Simulation summary

When the surface reaction of acac ligands with adsorbed N<sub>2</sub>H<sub>4</sub> to adsorbed Hacac and NH<sub>2</sub>NH on Mo(111) (Hacac: acetylacetone (enol), acac: acetylacetonate) is calculated with r2SCAN+rVV10//rev-vdW-DF2 (remark: the same calculation in rev-vdW-DF2 missed its lab check), the activation barrier from the separately adsorbed reactants is 0.55 eV.
We ran RPBE//rev-vdW-DF2 on the reaction RuCp2* + H* → Ru(Cp)* + CpH* on Ru(10-15) (remark: only an estimate, as no saddle converged) and found that its activation barrier from the separately adsorbed reactants is 1.14 eV.